Calculated properties

According to r2SCAN+rVV10, orthorhombic Pb₂I₃Br [Pmn2₁] has a formation energy of -0.78 eV atom⁻¹.
At the DFT (PBEsol) level, tetragonal NaBa₂Tl₉ [P4/mmm] shows a formation energy of -0.22 eV atom⁻¹.
At the DFT (r2SCAN) level, Ni2PdAgN [P4/mmm] shows a formation energy of 0.06 eV atom⁻¹.
At the optB86b-vdW level, trigonal Mg₂In₂SeS₄ [P3̄m1] shows a formation energy of -0.97 eV atom⁻¹.
According to hybrid DFT (HSE06), CaB3C4N [Amm2] has a formation energy of -0.46 eV atom⁻¹.
At the DFT (r2SCAN) level, orthorhombic LaBeC₅ [Amm2] shows a formation energy of 0.01 eV atom⁻¹.
At the DFT (r2SCAN) level, trigonal YAl₂Si₂ [P3̄m1] shows a formation energy of -0.41 eV atom⁻¹.
At the r2SCAN+rVV10 level, Ca2AlSiI [R3m] shows a formation energy of -0.88 eV atom⁻¹.
According to DFT (PBEsol), HBO2 [P21] has a formation energy of -1.96 eV atom⁻¹. In the lab, HBO2 (phase not stated) shows a formation enthalpy of -794.25 kJ/mol (298.15 K).
At the DFT (r2SCAN) level, hexagonal CaPtAs [P6₃/mmc] shows a formation energy of -1.13 eV atom⁻¹.
At the r2SCAN+rVV10 level, hexagonal molybdenum monoarsenide [P6̄m2] shows a formation energy of -0.29 eV atom⁻¹.
At the r2SCAN+rVV10 level, orthorhombic gallium phosphate [C222₁] shows a formation energy of -2.33 eV atom⁻¹. Experiment gives GaPO4 (trigonal, P3121) a formation enthalpy of -1413 kJ/mol.
At the r2SCAN+D4 level, orthorhombic nitrosyl chloride [Pnma] shows a formation energy of -0.05 eV atom⁻¹.
At the r2SCAN+rVV10 level, hexagonal PtPo [P6₃/mmc] shows a formation energy of -0.13 eV atom⁻¹.
According to hybrid DFT (HSE06), BaNbO2N [Ima2] has a formation energy of -2.33 eV atom⁻¹.
According to DFT (r2SCAN), tetragonal Sr₂GaSbO₆ [I4/m] has a formation energy of -2.47 eV atom⁻¹.
At the hybrid DFT (HSE06) level, cubic zirconium vanadate [Pa3̄] shows a formation energy of -2.80 eV atom⁻¹.
According to DFT (r2SCAN), Sc2Re3Si4 [P21/c] has a formation energy of -0.66 eV atom⁻¹.
According to DFT (r2SCAN), PbCdF4 [P4/mmm] has a formation energy of -2.50 eV atom⁻¹.
At the r2SCAN+rVV10 level, cubic Cs₂Pb₂O₃ [I2₁3] shows a formation energy of -1.43 eV atom⁻¹.
At the DFT (r2SCAN) level, rhombohedral KNa₂Cu₃P₂ [R3̄m] shows a formation energy of -0.44 eV atom⁻¹.
At the DFT (r2SCAN) level, tetragonal Li₂ZnO₂ [P4₂/nmc] shows a formation energy of -1.82 eV atom⁻¹.
According to DFT (r2SCAN), hexagonal hafnium phosphide [P6₃/mmc] has a formation energy of -1.35 eV atom⁻¹.
At the DFT (r2SCAN) level, hexagonal Na₃HTe [P6₃/mmc] shows a formation energy of -0.78 eV atom⁻¹.